DFT results

Formula, Space group, Theory, Heat of formation [eV atom⁻¹]
Li4MnTi3S8, R-3m, r²SCAN, -1.5
Ba3Te2Se, P-3m1, r2SCAN+rVV10, -2.2
C20H32Cl9In3P4, P1, r2SCAN+rVV10, -0.4
FeCoSb4, P2/m, r²SCAN, 0.0
CaLaIn2, P4/mmm, r²SCAN, -0.6
Y2Au5Zn5, Pmmm, r²SCAN, -0.5
LiTlNpF6, P-31c, r2SCAN+U, -3.3
Ca3Cu4Ga4, I-43m, r²SCAN, -0.4
Zr2Nb2Pd, I4/mmm, r²SCAN, -0.3
Mg2Pd5P2, P4/mmm, r²SCAN, -0.7
CoAlOsO6, P-31c, r2SCAN+U, -1.7
Li2MgVF6, R3, r2SCAN+U, -3.3
Cu6Zn8Ge, R-3, r²SCAN, 0.0
MgAuSb, F-43m, r²SCAN, -0.5
Rh2SiBi, Pmc2_1, r²SCAN, -0.4
CaRhRuO6, P-31c, r²SCAN, -1.5
AgSe2, Pnnm, r²SCAN, -0.1
Zn3Ga2Al2, P-1, r²SCAN, 0.1
YPd4Au3, Pmma, r²SCAN, -0.5
SrPt2SnSb, P2_1/m, r²SCAN, -0.9
SnNb2Te4, P2_1/c, r2SCAN+rVV10, -0.5
Y6As2P3Se, C2/m, r²SCAN, -1.9
ScHfCu2Ge2, P3m1, r²SCAN, -0.6
Ag3Au7Zn2, P2/m, r²SCAN, -0.1
Ca3Si, Pnma, r²SCAN, -0.3
Li4TmY3Se8, R-3m, r²SCAN, -2.0
Tl2AgCuF8, P-1, r²SCAN, -1.8
W5RuIr4, P4/mmm, r²SCAN, -0.2
Ba11P10, I4/mmm, r2SCAN+rVV10, -1.2
Sr2MnNbO6, I4/m, r2SCAN+U, -3.0
Rb2VO3, Cmcm, r2SCAN+U, -2.3
La2Ni5Pt5, Pmmm, r²SCAN, -0.6